Q: What does r2SCAN+SOC give for B2BaPt3 (P6/mmm) (on the lattice of BaRh3B2)?
A: The DOS near EF (about ±0.2 eV) is 0.521 states/eV per atom.

Task: estimate the r2SCAN+rVV10 result for MgSn2 (R32) (on the lattice of MgIn2) (remark: doubtful).
Answer: DOS near EF (about ±0.2 eV) 0.443 states/eV per atom

Q: What does HSE06 hybrid DFT give for Ti4AgAl5 (P4/mmm) (on the lattice of Ni4AgAl5)?
A: The DOS near EF (about ±0.2 eV) is 0.440 states/eV per atom.

Q: What does HSE06 hybrid DFT give for ScSnY (P4/nmm)?
A: The DOS near EF (about ±0.2 eV) is 0.488 states/eV per atom, the Hill shear modulus is 48.11 GPa, the Young's modulus (Voigt–Reuss–Hill average) is 117.2 GPa, the elastic stiffness coefficient c11 is 114.8 GPa, the elastic stiffness coefficient c12 is 54.02 GPa and the elastic stiffness coefficient c13 is 31.18 GPa.

Task: estimate the GGA-PBEsol result for AgAlY2 (Fm-3m).
Answer: DOS near EF (about ±0.2 eV) 0.874 states/eV per atom, mean Fermi speed 2.579 10⁵ m/s, intraband plasma frequency ωp (isotropic average) 2.871 eV and product of resistivity and electron mean free path, averaged over directions 18.28 10⁻¹⁶ Ω m²

Q: What does r2SCAN+rVV10 give for AsNiSc2 (Amm2) (-3% biaxial strain in the (001) plane)?
A: The DOS near EF (about ±0.2 eV) is 0.536 states/eV per atom and the mean Fermi speed is 3.107 10⁵ m/s.

Task: estimate the HSE06 hybrid DFT result for platinum monogermanide (P213).
Answer: DOS near EF (about ±0.2 eV) 0.263 states/eV per atom

Q: What does rev-vdW-DF2 give for Mo2Si3Ti (Amm2) (+1.5% uniaxial strain along [010])?
A: The DOS near EF (about ±0.2 eV) is 0.176 states/eV per atom, the energy relative to the unstrained structure is 2.944 meV per atom and the longitudinal stress in uniaxial tension (+) or compression (−) is 4.322 GPa.